Task: estimate the DFT (r2SCAN) result for an O atom (bonded to 2 Ga and 1 Zn; 3.51 Å from the defect) at an O vacancy holding two H (charge +2; as one H on metal and a hydroxyl; the missing O was bonded to 2 Ga and 1 Zn; nearest metals Ga at 1.8 Å, Ga at 1.9 Å, Zn at 2.5 Å, Zn at 3.9 Å and Ga at 3.9 Å) in amorphous InGaZnO4 (remark: not checked against measurements; a learned potential made the glass; without the cell's charged background, about 0.2 eV higher per unit of positive charge; with the core hole its sign may differ).
Answer: ΔE$_B$(O 1s, initial state) with respect to the pristine-film O average 0.37 eV and initial-state contribution to the O 1s binding energy shift, referenced to the same atom with no defect present 0.06 eV

Q: What does DFT (r2SCAN) give for an In atom (with a share of the trapped electrons; neighbours O at 2.10, 2.15 and 2.15 Å; nearest metal In at 2.74 Å; 2.76 Å from the defect) at interstitial H (charge -1; as a hydroxyl; nearest metals In at 2.6 Å, Zn at 2.6 Å, In at 2.7 Å, In at 2.8 Å and Zn at 2.9 Å) in a-InGaZnO (In:Ga:Zn = 10:1:1) (remark: such values missed their lab check, which had only other elements; a learned potential made the glass; it may ionize in a larger cell; metals trap two of the electrons, and in HSE06 such forms are almost never as stable as charge +1)?
A: The indium-115 quadrupolar coupling C_Q is 273 MHz and the electric-field-gradient (EFG) asymmetry η is 0.64.